Calculated properties

Compound & Symmetry & Case & Method & Remark & Result \\
\hline
Mg2AlBiO6 & #146 & Ti-on-Al substitution, 1/4 substitution & DFT-LDA & - & calculated largest gap near EF 1.501 eV; calculated ε(lowest unoccupied) − ε(highest occupied) 0.000 eV \\
AlAsO4 & P21 & Sb substituting for As, 1 in 8 & r2SCANh & - & calculated largest gap near EF 5.548 eV; calculated ε(lowest unoccupied) − ε(highest occupied) 5.548 eV \\
InSiTe3 & #162 & Sr-on-In substitution, dopant: Sr, 12.5% & r2SCAN+D3(BJ) & - & calculated largest gap near EF 0.749 eV; calculated ε(lowest unoccupied) − ε(highest occupied) 0.000 eV \\
Cs4In2SeCl9 & #139 & intermediate pair configuration & HSE06 hybrid DFT & doubtful: the run may have ended in a false, metastable or unconverged electronic or spin state & calculated largest gap near EF 2.500 eV; calculated ε(lowest unoccupied) − ε(highest occupied) 0.244 eV \\
Sb4STe5 & #6 & Bi-on-Te substitution (site 5 of 5), dopant: Bi, 10% & DFT-LDA & - & calculated largest gap near EF 0.211 eV; calculated ε(lowest unoccupied) − ε(highest occupied) 0.000 eV \\
Mg2TiO4 & #91 & As-on-Mg substitution (6-fold site), 1/8 substitution & DD-PBE0 & - & calculated largest gap near EF 3.149 eV; calculated ε(lowest unoccupied) − ε(highest occupied) 3.149 eV; M_tot per cell 1 μ_B; largest on-site spin moment 0.736 μ_B \\
Sc2InAl3N6 & #25 & Cd-on-Al substitution (site 3 of 3), 1/12 substitution & r2SCAN meta-GGA & - & calculated largest gap near EF 1.036 eV; calculated ε(lowest unoccupied) − ε(highest occupied) 0.146 eV \\
CsRbS2 & #44 & - & DFT-LDA & - & calculated largest gap near EF 1.533 eV; calculated ε(lowest unoccupied) − ε(highest occupied) 1.533 eV \\